Crystal  Symmetry  Case  Method  E<sub>form</sub> [eV/atom]
Ni5F12  P2/m  -  r2SCAN+U  -2.0
copper(II) cyanamide (CuCN<sub>2</sub>)  Cmcm  -  DFT (r2SCAN)  0.3
Bi<sub>4</sub>S<sub>3</sub>Te<sub>3</sub>  R3m  -  r2SCAN+D4  -0.4
Al<sub>3</sub>AsLi<sub>8</sub>  I-4m2  -  DFT (PBE)  -0.3
AlNZr<sub>2</sub> MAX phase  -  -  DFT (r2SCAN)  -1.2
FeLa<sub>2</sub>MgO<sub>6</sub>  P2<sub>1</sub>/c  -  r2SCAN+U  -3.0
cobalt(III) oxyhydroxide (CoO<sub>2</sub>H)  R-3m  -  DFT (r2SCAN)  -1.2
BBeCo  Ima2  -  DFT (r2SCAN)  -0.2
BeF<sub>6</sub>Mo  R-3  -  r2SCAN+U  -2.9
rubidium hexafluorocobaltate(III) (Rb<sub>3</sub>CoF<sub>6</sub>)  C2/m  no spin  r2SCAN+U  -2.7
As<sub>2</sub>ScY<sub>2</sub>  P4/mbm  -  DFT (PBE)  -1.2
CaSn2P2  P63/mmc  -  DFT (r2SCAN)  -0.6